DFT results

r2SCAN gives CdHg2Zn2Se5 (R3m) (R3m order with 12% unlike pairs) (remark: doubtful: the gap is so narrow that the bands may be inverted) an electron effective mass of 0.04 m_e.
r2SCAN+D3(BJ) predicts that orthorhombic CCl2F3I (No. 64) (under uniaxial strain of +2.4% in the [001] direction, other dimensions fixed) has a calculated band gap of 2.44 eV.